Calculated properties

formula; space group; theory; remark; formation energy referenced to the Pm-3m phases of VPd3 and VAu3 [meV atom⁻¹]
Au3Pd3V2; #69; SevenNet-0 (machine-learned potential); doubtful: the cell and its end members may not have kept one structure; -25.03